Mo2Mg4O9 in C2/c was studied in HSEsol, where its computed band gap E_g equals 1.74 eV.
orthorhombic zinc silicon nitride in Pna21 was studied in r2SCAN with the gap of HSE06, with independent particles, where its maximum refractive index over all polarization directions at a wavelength of 532 nm equals 2.16.
Within r2SCAN, SnHfO4 in Cmmm is found to have a computed band gap E_g of 3.05 eV.
RuTm6O12 in R-3 was studied in r2SCAN, with independent particles, where its film extinction coefficient at 193 nm equals 0.49 and its 193 nm refractive index (RI) of the film equals 2.15.
PdBaGe2 in Pmmn was studied in r2SCAN+rVV10, where its formation energy from the elements equals -0.68 eV atom⁻¹.
Within HSE06, Aurivillius-phase W2Bi2O9 in Pbcn is found to have a computed band gap E_g of 3.59 eV. Measurements on W2Bi2O9 (aurivillius-like) find a band gap of 3.0 eV.
TiSn2O6 in P42/mnm was studied in r2SCAN, where its lattice thermal conductivity along the a axis at 300 K from the Boltzmann transport equation with r2SCAN equals 17.61 W m⁻¹ K⁻¹, its component of the lattice thermal conductivity tensor along b at 300 K (DFT-r2SCAN, BTE) equals 17.61 W m⁻¹ K⁻¹, its r2SCAN BTE lattice thermal conductivity along c at 300 K equals 21.21 W m⁻¹ K⁻¹, its MFP below which phonons contribute 50% of κ_lat at 300 K (r²SCAN, BTE) equals 62.8 nm, its Tr(κ_L)/3 of the isotopically pure material at 300 K (BTE, r2SCAN functional) equals 19.26 W m⁻¹ K⁻¹ and its τ_4ph⁻¹/τ_tot⁻¹ for heat-carrying modes (r2SCAN-BTE, T = 300 K) equals 3.6 %.
Er2GeSi2 in Immm was studied in r2SCAN, where its modulus of elasticity in shear equals 58 GPa and its Young's modulus equals 143 GPa.
Within HSE06+D3, Zn5SeS4 in I-4 is found to have a computed band gap E_g of 3.25 eV.
Within phonons at Γ and the response to a field (r2SCAN), InMgCuTe3 in C2221 (temperature: 600, bands: hse06, carriers: holes, doping: 19) is found to have a static dielectric constant ε_s (AMSET input) of 10.9 and an effective polar phonon frequency in energy units of 24 meV.
GaMn2B2 in Cmmm was studied in r2SCAN, where its computed band gap E_g equals 0.00 eV.
Within r2SCANh, Tl2Cu2ZrTe4 in C2/m is found to have a net spin moment of 0.00 μB per atom.
MoZn3 in Pm-3m was studied in r2SCAN, where its transport spin polarization (negative if minority spins dominate) equals 0.00 %, its lowest plasma frequency ω_p along any direction equals 4.01 eV, its largest principal value of the plasma frequency tensor equals 4.01 eV, its electron mean free path–resistivity product λρ_0 equals 20.8 10⁻¹⁶ Ω m², its ρλ along the best axis equals 20.8 10⁻¹⁶ Ω m² and its ρλ along the worst axis equals 20.8 10⁻¹⁶ Ω m².
magnesium antimonate in P42/mnm was studied in r2SCAN, where its net spin moment equals 0.00 μB per atom.
Within Eliashberg theory (on r2SCAN's linear response, with PBEsol's spin-orbit correction), GaSc5Te4 in I4/m is found to have a linear specific heat coefficient γ_el (r2SCAN, incl. any SOC correction) of 12.95 mJ/(mol K²), an anisotropic Eliashberg Tc with the r2SCAN functional (incl. SOC correction, if any) of 0.0 K, an electron-phonon mass enhancement parameter λ at the r2SCAN level, after any spin-orbit coupling correction of 0.26, a superconducting critical temperature T_c (isotropic Migdal–Eliashberg, r2SCAN, with any spin–orbit coupling correction) of 0.0 K, an electron–phonon coupling constant times mean square phonon energy of 89.4 meV² and an Allen-Dynes logarithmic average frequency ω_ln (r2SCAN, any SOC correction included) of 15.6 meV.
Within Boltzmann equation in r2SCAN, with Ag's mass set to 197, silver indium telluride in I-42d (temperature: 300, grain: 20, mass of: Ag, mass: 197.0) is found to have an orientation-averaged phonon thermal conductivity at 300 K from the Boltzmann transport equation using r²SCAN and a modified mass for one element of 1.28 W m⁻¹ K⁻¹, a phonon thermal conductivity κ_ph in the highest-κ direction at 300 K, from the Boltzmann equation with r2SCAN and a modified mass for one element of 1.36 W m⁻¹ K⁻¹, a smallest principal component of the lattice thermal conductivity tensor at 300 K from the Boltzmann transport equation with r²SCAN and a modified mass for one element of 1.24 W m⁻¹ K⁻¹, a lattice thermal conductivity anisotropy κ_max/κ_min at 300 K with one element's mass changed (BTE, r2SCAN) of 1.10, an isotopically pure average lattice thermal conductivity at 300 K (r2SCAN, BTE, one element's mass changed) of 1.29 W m⁻¹ K⁻¹ and an average phonon linewidth-to-frequency ratio at 300 K from the r2SCAN Boltzmann transport equation with the mass of one element modified of 4.16 %.